DFT results

crystal	system	method	remark	result
monoclinic Hf₀.₅Zr₀.₅O₂ (P21/c) alloyed with Ca and Nb at 6.25% and 12.5% of the metal sites, respectively	no applied stress, one SQS realization with cell contents Hf₁₃Zr₁₃Nb₄Ca₂O₆₄	r²SCAN+rVV10	-	mean Born effective charge on Nb atoms 6.09 e; mean Born effective charge on Hf atoms 5.22 e; mean Born effective charge on Zr atoms 5.32 e; mean Born effective charge on Ca atoms 2.56 e; mean Born effective charge on O atoms -2.60 e
tetragonal (P42/nmc) Hf0.5Zr0.5O2 with Nb on 12.5% of the cation sites and N on 6.25% of the anion sites	stress-free, one quasi-random Hf14Zr14Nb4O60N4 cell	r²SCAN+rVV10	-	mean Born effective charge on Nb atoms 5.88 e; mean Born effective charge on Hf atoms 5.42 e; mean Born effective charge on Zr atoms 5.43 e; mean Born effective charge on O atoms -2.71 e; mean Born effective charge on N atoms -3.16 e
tetragonal P42/nmc phase of Hf₀.₅Zr₀.₅O₂ with Nb substituting on 12.5% of the cation sublattice, charge-balanced by vacancies on 3.12% of the cation sites	no applied stress, one SQS realization with cell contents Zr₁₄Hf₁₃Nb₄O₆₄	r²SCAN+rVV10	the tetragonal cell is distorted, and is tetragonal only on average	mean Born effective charge on Nb atoms 6.28 e; mean Born effective charge on Hf atoms 5.40 e; mean Born effective charge on Zr atoms 5.40 e; mean Born effective charge on O atoms -2.67 e
polar orthorhombic (Pca2_1) ZrO₂, Nb on 12.5% of cation sites, compensating cation vacancies on 3.12% of cation sites	no applied stress, one SQS realization with cell contents Zr₂₇Nb₄O₆₄	r²SCAN+rVV10	-	mean Born effective charge on Nb atoms 6.17 e; mean Born effective charge on Zr atoms 5.41 e; mean Born effective charge on O atoms -2.67 e